First-principles data

- ordered MoS0.5Se0.5Te in P3m1, neutral selenium vacancy defect (Vac_Se) (site 1 of 2), 36-atom cell, from the pure elements: DFT (LDA) (remark: doubtful: it includes the strain energy of another functional's geometry) ΔEf 3.47 eV